Simulation summary

## gas-phase N2H4 activation by MoCl4 through oxidative addition to yield Mo(NH2)2Cl4
ωB97M-V//ωB97X-D3(BJ) results
remark: this method missed its lab check on transition metals' reaction enthalpies; the path may end in a higher isomer of the product
ΔrH(298 K): -40.3 kJ mol⁻¹
ΔG_rxn (100 °C, 1 bar): 29.5 kJ mol⁻¹
ΔG_rxn (200 °C, 1 bar): 47.7 kJ mol⁻¹
ΔG_rxn (300 °C, 1 bar): 65.4 kJ mol⁻¹
ΔG_rxn (400 °C, 1 bar): 82.8 kJ mol⁻¹

## F⁻ + GaH⁺ ion-pair channel of gas-phase GaHF under electron impact
r2SCAN-D4//ωB97X-D3(BJ) results
remark: not checked against measurements
Eth (thermochemical, 0 K): 9.31 eV

## Ti5O9 (P-1)
r2SCAN+rVV10//rev-vdW-DF2 results
remark: open d shells are described poorly without a U; a lower electronic state may exist; only collinear orders in a small cell were searched
total magnetization per formula unit: 1.99 μ_B
maximum on-site magnetic moment: 0.40 μ_B

## amorphous GaZnO_x (Ga/Zn = 1/1), O atom (bonded to 1 Ga and 2 Zn; 2.93 Å from the defect) at an O vacancy holding two H (charge +2; as one H on metal and a hydroxyl; the missing O was bonded to 2 Ga and 2 Zn; nearest metals Ga at 1.8 Å, Zn at 2.6 Å, Zn at 2.9 Å, Ga at 3.0 Å and Zn at 3.1 Å)
DFT-r2SCAN results
remark: not checked against measurements; a learned potential made the glass; without the cell's charged background, about 0.2 eV higher per unit of positive charge; with the core hole its sign may differ
O 1s binding energy shift in the initial-state approximation, relative to the O mean in the pristine film: 0.28 eV
initial-state contribution to the O 1s binding energy shift, referenced to the same atom with no defect present: 0.50 eV

## amorphous In-Ga-Zn oxide (In:Ga:Zn = 3:1:2), O atom (bonded to 1 In and 3 Ga at 1.95 to 2.26 Å), defect-free, quenched sample 2
LAK on r2SCAN geometries results
remark: such values missed their lab check; a learned potential made the glass
C_Q(¹⁷O): 1.61 MHz

## initially bare Cu(110), after adsorbing 5.6 Cl per nm², reaction HCl(g) → Cl(surface) + 1/2 H2(g), 0.72 nm² cell
rev-vdW-DF2//r2SCAN+rVV10 results
remark: r2SCAN+rVV10 missed its lab check
mean energy of reaction for building up this coverage from zero: -1.36 eV

## WSi2 (I4/mmm), Na impurity, chemical potentials bounded by the elemental phases or spontaneous vacancy formation, competing compounds not considered
optB86b-vdW on r2SCAN geometries results
remark: the same calculation in r2SCAN missed its lab check; may not be converged with the cell's size; this route is in doubt
W-rich equilibrium activation enthalpy of diffusion via V_Si, with its most stable site as the zero of energy: 2.40 eV
equilibrium activation energy Q for diffusion via Si vacancies in the Si-rich limit, measured from its lowest-energy site: 3.01 eV

## an isolated pair of neutral Co and Zn atoms, lowest electronic state found, positive if the Zn end is positive
scalar-relativistic r2SCAN results
electric dipole moment μ(r = 2 Å): 0.03 D
electric dipole moment μ(r = 2.2 Å): 0.14 D